Calculated properties

At the PBE0-D3(BJ)/SMD//B3LYP-D4 level, the aqueous cleavage of the Sn-O bond of Sn(OH)3-OSn(OH)3 (a cluster model of SnO2) by water (no further explicit waters, etchant at 1 mol/L, hydrolysis) (remark: this method missed its lab check; includes the metal's uptake of water; the metal may hold too few waters; forms with a further bridge, which can be much lower, were left out) shows a free energy of the pre-reaction complex with respect to the isolated reactants at 25 °C of -10.3 kJ mol⁻¹, a ΔG‡ (Sn–O cleavage, 25 °C, vs. separated reactants) of 22.4 kJ mol⁻¹ and a ΔG of the product complex vs. separated reactants (25 °C) of 14.2 kJ mol⁻¹.
At the DLPNO-CCSD(T)/CBS//B3LYP-D4 plus ωB97M-V/SMD solvation level, In(OH)₂(H₂O)–PH₂ + H2O (aqueous In–P cleavage, InP cluster model) (no further explicit waters, etchant at 1 mol/L, hydrolysis) (remark: this method missed its lab check; includes the metal's uptake of water; the metal may hold too few waters) shows a free energy of the pre-reaction complex with respect to the isolated reactants at 25 °C of 8.6 kJ mol⁻¹, a Gibbs energy of activation Δ‡G at 25 °C referenced to the separated reactants (In–O bond making, In–P bond breaking, hydrogen transfer) of 136.9 kJ mol⁻¹ and a ΔG of the product complex vs. separated reactants (25 °C) of 46.6 kJ mol⁻¹.
At the PBE0-D3(BJ)/SMD//B3LYP-D4 level, the Si-Si bond-breaking attack of HF₂⁻(aq) on the Si(OH)₃-SiH₃ cluster model of silicon (6 further explicit waters, etchant at 1 mol/L, associative path) (remark: this method missed its lab check) shows a free energy of the pre-reaction complex with respect to the isolated reactants at 25 °C of 6.3 kJ mol⁻¹, a Gibbs free energy of the first transition state (Si-F bond formation) relative to the separated reactants at 25 °C of 57.1 kJ mol⁻¹, a Gibbs energy of the addition intermediate at 25 °C measured from the isolated reactants of 43.0 kJ mol⁻¹, a G(TS2) − G(separated reactants) for Si–Si breaking with 2 H transfers at 25 °C of 61.7 kJ mol⁻¹ and a ΔG of the product complex vs. separated reactants (25 °C) of -92.0 kJ mol⁻¹.
At the LC-ωPBE-D3(BJ)/SMD//B3LYP-D4 level, the aqueous cleavage of the Si-Sn bond of SiH2(OH)-SnH3 (a cluster model of SiGeSn) by F⁻ (3 further explicit waters, etchant at 1 mol/L, direct path with no adduct) (remark: this method missed its lab check) shows a free energy of the pre-reaction complex with respect to the isolated reactants at 25 °C of 24.9 kJ mol⁻¹, a ΔG(TS1) vs. separated reactants (Si-F forms, Si-Sn breaks, 25 °C) of 58.4 kJ mol⁻¹, a ΔG(INT) relative to isolated reactants (bond cleaved, new group on central atom, T = 25 °C) of 16.5 kJ mol⁻¹, a Gibbs free energy of the second transition state (H transfer) relative to the separated reactants at 25 °C of 35.0 kJ mol⁻¹ and a ΔG of the product complex vs. separated reactants (25 °C) of -37.3 kJ mol⁻¹.